Calculated properties

At the rev-vdW-DF2 level, a free-standing 2D crystal of Sn₅GeS₃Se₃ (remark: doubtful: it includes the strain energy of another functional's geometry) shows a mixing energy relative to isostructural Sn₂SSe and Ge₂SSe sheets of -1.304 meV per atom.